[r2SCAN meta-GGA] Al3Sc [Pm-3m], Hf on Sc's site at the superlattice intrinsic stacking fault on (111), with a shift of 1/3[-1-12]: Bader charge of Hf (on the site nearest the fault plane) = 0.82 e, distance from Hf to its nearest atom (on the site nearest the fault plane) = 2.879 Å, Bader charge of Hf (far from the fault) = 0.76 e, distance from Hf to its nearest atom (far from the fault) = 2.89 Å, relaxation volume (far from the fault) = -2.0 Å³